[LDA] 6R-TaS₂, tantalum-site tin (site 2 of 2), 1 out of 8 (remark: doubtful: it includes the strain energy of another functional's geometry): substitution energy = 4.51 eV
[r²SCAN] Ge2SSe, neutral Ge-on-Se antisite in a sheet, 32-atom cell: calculated widest gap near the Fermi level = 0.793 eV, calculated gap between filled and empty levels = 0.000 eV
[PET-OMat-S (machine-learned potential)] HfCrP (P6̄2m): elastic constant C44 = 154.1 GPa, Poisson's ratio (Hill average) = 0.226, longitudinal speed of sound in a polycrystal = 5.967 km/s, transverse speed of sound in a polycrystal = 3.550 km/s, elastic Debye temperature = 482.3 K
[PBEsol] Sr₃SiO (Pnma), silicon-site arsenic, 1 out of 8: substitution energy = -1.29 eV
[r²SCAN] MgIn₂Ga₉ (P4/mmm), neutral indium vacancy, simulation box of 24 atoms (remark: doubtful: it relaxed to a cell whose proportions differ from the given one's by over 8%): density of states within about 0.4 eV of the Fermi level = 0.378 states/eV per atom
[PBEsol] Y2Ir4NiGa3 (C222), Au substituting for Ir (site 1 of 3), 1 in 12: substitution energy = -0.03 eV
[PBEsol] Ba₂MgSeO₆ (Fm3̄m): calculated widest gap near the Fermi level = 2.016 eV, calculated gap between filled and empty levels = 0.918 eV
[HSE06] IrSnSe (P21/c), (010) surface, 9.5 Å film (remark: doubtful: it includes the strain energy of another functional's geometry): surface energy = 1.23 J/m²
[LDA] ZrNiCuZn (F4̄3m), neutral nickel vacancy, 32-atom simulation cell, with respect to the elemental phases (remark: doubtful: it includes the strain energy of another functional's geometry): formation energy = 1.15 eV
[HSE06] AgAlSiTe₄ (I4̄), neutral silicon vacancy, simulation box of 35 atoms: calculated widest gap near the Fermi level = 1.770 eV, calculated gap between filled and empty levels = 1.770 eV
[HSE06] BaCdBiF (P4/nmm): calculated band gap = 0.78 eV
[PBEsol] Sn₃Ge₄C (R3m): volume = 23.6 Å³ per atom
[r²SCAN] HgZnSeTe (P3m1), neutral antisite mercury on the zinc sublattice (next to 4 Te), 32-atom simulation cell, with respect to the elemental phases: formation energy = 0.85 eV
[PBEsol] Zn₂MgCdS₃Se (Pm): static dielectric constant = 8.9
[HSE06] TaWGeSi3 (P4mm), V substituting for W, 1 in 4: substitution energy = -0.37 eV
[SOGGA] Ag₂O₃ (Fdd2), silver-site bismuth, 1 out of 12 (remark: doubtful: it includes the strain energy of another functional's geometry): substitution energy = -2.58 eV